DFT results

Crystal & System & Functional & Remark & Result \\
\hline
NH$_{2}$O⁻-induced Ge–Ge cleavage of GeH$_{2}$(GeH$_{3}$)-GeH$_{3}$ in water (cluster model for Ge) & direct mechanism with no adduct intermediate, 3 additional explicit waters, etchant concentration 1 mol/L & ωB97M-V/C-PCM//B3LYP-D4 & this method missed its lab check; the change with temperature is unreliable; ωB97M-V's barriers for Ge and SiGe are far above those from measured etch rates & log10 of the Eyring rate constant per bond (s⁻¹) at 80 °C and 1 M etchant -5.3 \\
the aqueous cleavage of the Si-N bond of Si(NH2)3-NH2 (a cluster model of silicon nitride) by water & 3 further explicit waters, in pure water, associative path & ωB97M-V/C-PCM//B3LYP-D4 & this method missed its lab check; the change with temperature is unreliable; ωB97M-V's Si-N barriers are far below those from measured etch rates & log10 of the Eyring rate constant per bond (s⁻¹) in pure water at 80 °C 0.0; log10 of the Eyring rate constant per bond (s⁻¹) in pure water at 160 °C 0.9 \\
the aqueous cleavage of the Si-Br bond of Si(SiH3)3-Br (a cluster model of silicon after a halogen's etch) by water (helped by NH4⁺) & 3 further explicit waters, etchant at 1 mol/L, associative path & LC-ωPBE-D3(BJ)/SMD//B3LYP-D4 & this method missed its lab check; the change with temperature is unreliable & log10 of the Eyring rate constant per bond (s⁻¹) at 80 °C and 1 M etchant 5.7 \\
the aqueous cleavage of the Si-N bond of Si(NH2)3-N(SiH3)2 (a cluster model of silicon nitride) by NH2O⁻ & 3 further explicit waters, etchant at 1 mol/L, associative path & LC-ωPBE-D3(BJ)/SMD//B3LYP-D4 & this method missed its lab check; the change with temperature is unreliable; ωB97M-V's Si-N barriers are far below those from measured etch rates & log10 of the Eyring rate constant per bond (s⁻¹) at 80 °C and 1 M etchant -3.1 \\
aqueous cleavage of the Sn-O bond of Sn(CH3)(OH)2-OSn(OH)2CH3 (a cluster model of a tin-oxo resist) by two HF & 3 more waters included explicitly, 1 mol dm⁻³ etchant with its components already associated, metal first takes up the new ligand & LC-ωPBE-D3(BJ)/SMD//B3LYP-D4 & this method missed its lab check; the change with temperature is unreliable; the metal has fewer neighbors than in many solids, so may react far more easily than its film; the metal may hold too few waters; ωB97M-V's barriers on metals are below measured ones; forms with a further bridge, which can be much lower, were left out & log10(k$_{Eyring}$/s⁻¹) per bond at 80 °C with 1 mol/L pre-associated etchant 7.7 \\
In–Sb bond cleavage in In(OH)$_{2}$(H$_{2}$O)-SbH$_{2}$ (a cluster model of InSb) by HCl in aqueous solution & 3 more waters included explicitly, 1 mol dm⁻³ etchant with its components already associated, metal first takes up the new ligand & PBE0-D3(BJ)/SMD//B3LYP-D4 & this method missed its lab check; the change with temperature is unreliable; the metal has fewer neighbors than in many solids, so may react far more easily than its film; the metal may hold too few waters; ωB97M-V's barriers on metals are below measured ones & log10(k$_{Eyring}$/s⁻¹) per bond at 80 °C with 1 mol/L pre-associated etchant -6.3 \\
aqueous Si(SiH$_{3}$)$_{3}$–Cl + H2O reaction (Si–Cl cleavage, cluster model of Si following a halogen etch) & 3 additional explicit water molecules, pure water, associative mechanism & r2SCAN-D4/SMD//B3LYP-D4 & this method missed its lab check; the change with temperature is unreliable & log10 of the Eyring rate constant per bond (s⁻¹) in pure water at 80 °C 7.7; log10 of the Eyring rate constant per bond (s⁻¹) in pure water at 160 °C 7.2 \\
the aqueous cleavage of the Si-O bond of Si(CH3)(OCH3)(CH2OC(O)(C(CH3)(=CH2)))-OCH3 by acid hydrolysis with H3O⁺ & 3 further explicit waters, etchant at 1 mol/L, associative path & LC-ωPBE-D3(BJ)/SMD//B3LYP-D4 & this method missed its lab check; the change with temperature is unreliable; probably too high, as the hydronium must stay beside the bond & log10 of the Eyring rate constant per bond (s⁻¹) at 80 °C and 1 M etchant 0.9; log10 of the Eyring rate constant per bond (s⁻¹) at 160 °C and 1 M etchant 1.2 \\